According to rev-vdW-DF2//r²SCAN+rVV10, B2H6 adsorbed on bare MgO(100) (coverage 0.71 per nm², intact) (remark: not checked against measurements; at best metastable, as a reacted form is lower in r2SCAN+rVV10) has an adsorption energy, negative when adsorption is favourable of -0.27 eV.

According to transition-state theory on optB88-vdW//r²SCAN+rVV10, the reaction RuO4 → RuO3* + O* at a full inhibitor layer of methanethiol (bound by MeSH → CH3S* + ½ H2; 6.3 per nm²), less one molecule per cell, on clean Ru(0001) surface (1.57 nm² cell, gas at 10 Pa) (remark: not checked against measurements; from a constrained structure, not a true saddle; its electronic state is in doubt; the inhibitors move aside, over an unknown barrier; with estimated vibrations) has a log10(net TOF / s⁻¹) at 150 °C, without competing reactions of 4.3, a log10(net TOF / s⁻¹) at 250 °C, without competing reactions of 4.3 and a log10(net TOF / s⁻¹) at 350 °C, without competing reactions of 4.2.

At the ωB97M-V//ωB97X-D3(BJ) level, gaseous IrO2Cl2 (name: dichlorodioxoiridium) (remark: not checked against measurements) shows an electron affinity (vertical) of 3.07 eV.

According to LDA, HfO₂ doped with 12.5% V (cation-site basis) in the polar orthorhombic Pca2_1 phase, with 3.12% cation vacancies (cation-site basis) as charge compensation (stress-free, one quasi-random Hf27V4O64 cell, single domain, axis 1 the long one and 3 along the polarization as counted from fluorite) (remark: not checked against measurements) has a stress-form piezoelectric constant (e33) of -1.70 C/m2, a stress-form piezoelectric constant (e31) of -2.15 C/m2, a stress-form piezoelectric constant (e32) of -1.66 C/m2, a stress-form piezoelectric constant (e15) of -0.37 C/m2 and a stress-form piezoelectric constant (e24) of 0.76 C/m2.